DFT results

| Crystal | Symmetry | Theory | Result |
|---|---|---|---|
| Cu2SbTe2 | P63/mmc | r²SCAN+rVV10 | free-carrier plasma frequency 3.89 eV; Fermi velocity vF (rms) 5.46 ×10⁵ m/s; ρλ 18.9 ×10⁻¹⁶ Ω m²; minimum unscreened plasma frequency 3.83 eV; largest principal plasma frequency 4.02 eV; ρλ product along the best axis 18.2 ×10⁻¹⁶ Ω m² |
| Sr5In5Si | P-6m2 | r2SCAN meta-GGA | free-carrier plasma frequency 2.19 eV; Fermi velocity vF (rms) 3.59 ×10⁵ m/s; ρλ 40.6 ×10⁻¹⁶ Ω m²; minimum unscreened plasma frequency 1.75 eV; largest principal plasma frequency 2.37 eV; ρλ product along the best axis 35.2 ×10⁻¹⁶ Ω m² |
| Sr3CaAs2N | Immm | r²SCAN+rVV10 | free-carrier plasma frequency 2.16 eV; Fermi velocity vF (rms) 3.54 ×10⁵ m/s; ρλ 39.9 ×10⁻¹⁶ Ω m²; minimum unscreened plasma frequency 1.10 eV; largest principal plasma frequency 2.88 eV; ρλ product along the best axis 24.6 ×10⁻¹⁶ Ω m² |
| ZrBeHg | Cmcm | r2SCAN meta-GGA | free-carrier plasma frequency 3.34 eV; Fermi velocity vF (rms) 4.40 ×10⁵ m/s; ρλ 20.5 ×10⁻¹⁶ Ω m²; minimum unscreened plasma frequency 2.08 eV; largest principal plasma frequency 4.08 eV; ρλ product along the best axis 14.4 ×10⁻¹⁶ Ω m² |
| Dy4Rh7Ge6 | Im-3m | r2SCAN meta-GGA | free-carrier plasma frequency 2.79 eV; Fermi velocity vF (rms) 3.06 ×10⁵ m/s; ρλ 21.0 ×10⁻¹⁶ Ω m² |
| La6N5S | C2/m | r2SCAN meta-GGA | free-carrier plasma frequency 2.95 eV; Fermi velocity vF (rms) 6.06 ×10⁵ m/s; ρλ 34.9 ×10⁻¹⁶ Ω m²; minimum unscreened plasma frequency 2.85 eV; largest principal plasma frequency 3.09 eV; ρλ product along the best axis 31.7 ×10⁻¹⁶ Ω m² |
| Hf3PdAl3Si2 | P-62m | r2SCAN meta-GGA | free-carrier plasma frequency 3.08 eV; Fermi velocity vF (rms) 3.14 ×10⁵ m/s; ρλ 19.1 ×10⁻¹⁶ Ω m²; minimum unscreened plasma frequency 2.63 eV; largest principal plasma frequency 3.28 eV; ρλ product along the best axis 18.6 ×10⁻¹⁶ Ω m² |
| Hf3Ru4Sn | Pmmm | r2SCAN meta-GGA | free-carrier plasma frequency 1.52 eV; Fermi velocity vF (rms) 5.20 ×10⁵ m/s; ρλ 117 ×10⁻¹⁶ Ω m²; minimum unscreened plasma frequency 1.27 eV; largest principal plasma frequency 1.93 eV; ρλ product along the best axis 75.8 ×10⁻¹⁶ Ω m² |
| Sr3PtZn2 | Pnma | r2SCAN meta-GGA | free-carrier plasma frequency 2.14 eV; Fermi velocity vF (rms) 2.90 ×10⁵ m/s; ρλ 34.0 ×10⁻¹⁶ Ω m²; minimum unscreened plasma frequency 1.66 eV; largest principal plasma frequency 2.82 eV; ρλ product along the best axis 22.1 ×10⁻¹⁶ Ω m² |
| Y2SnTe | I41/amd | r²SCAN+rVV10 | free-carrier plasma frequency 1.95 eV; Fermi velocity vF (rms) 5.45 ×10⁵ m/s; ρλ 72.8 ×10⁻¹⁶ Ω m²; minimum unscreened plasma frequency 1.89 eV; largest principal plasma frequency 2.07 eV; ρλ product along the best axis 64.3 ×10⁻¹⁶ Ω m² |
| Y2Rh3Ge5 | Ibam | r2SCAN meta-GGA | free-carrier plasma frequency 2.68 eV; Fermi velocity vF (rms) 3.28 ×10⁵ m/s; ρλ 25.1 ×10⁻¹⁶ Ω m²; minimum unscreened plasma frequency 2.38 eV; largest principal plasma frequency 2.90 eV; ρλ product along the best axis 22.0 ×10⁻¹⁶ Ω m² |
| VTcSe4 | Cm | r²SCAN+rVV10 | free-carrier plasma frequency 1.15 eV; Fermi velocity vF (rms) 1.70 ×10⁵ m/s; ρλ 68.7 ×10⁻¹⁶ Ω m²; minimum unscreened plasma frequency 0.56 eV; largest principal plasma frequency 1.41 eV; ρλ product along the best axis 49.4 ×10⁻¹⁶ Ω m² |
| NiV11O18 | P1 | r²SCAN+U | free-carrier plasma frequency 0.85 eV; Fermi velocity vF (rms) 1.10 ×10⁵ m/s; ρλ 78.8 ×10⁻¹⁶ Ω m²; minimum unscreened plasma frequency 0.78 eV; largest principal plasma frequency 0.94 eV; ρλ product along the best axis 64.8 ×10⁻¹⁶ Ω m² |
| Rb3AlF7 | P4/mbm | r2SCAN meta-GGA | free-carrier plasma frequency 0.68 eV; Fermi velocity vF (rms) 0.51 ×10⁵ m/s; ρλ 60.4 ×10⁻¹⁶ Ω m²; minimum unscreened plasma frequency 0.29 eV; largest principal plasma frequency 0.80 eV; ρλ product along the best axis 43.7 ×10⁻¹⁶ Ω m² |
| Sc2CoIr3Si4 | P-4m2 | r2SCAN meta-GGA | free-carrier plasma frequency 3.81 eV; Fermi velocity vF (rms) 3.83 ×10⁵ m/s; ρλ 14.5 ×10⁻¹⁶ Ω m²; minimum unscreened plasma frequency 2.53 eV; largest principal plasma frequency 4.31 eV; ρλ product along the best axis 11.5 ×10⁻¹⁶ Ω m² |
| Ba2RhPt | R3m | r²SCAN+rVV10 | free-carrier plasma frequency 2.30 eV; Fermi velocity vF (rms) 4.95 ×10⁵ m/s; ρλ 48.1 ×10⁻¹⁶ Ω m²; minimum unscreened plasma frequency 1.53 eV; largest principal plasma frequency 2.60 eV; ρλ product along the best axis 37.0 ×10⁻¹⁶ Ω m² |